Calculated properties

orthorhombic Na2FeN2 [Ibam, No. 72] | r2SCAN meta-GGA | ρ: 3.34 g/cm3 | decomposition energy ΔEd (compound minus competing phases): -2 meV/atom | cohesion energy: 3.45 eV/atom | DOS(EF): 0.09 per eV per atom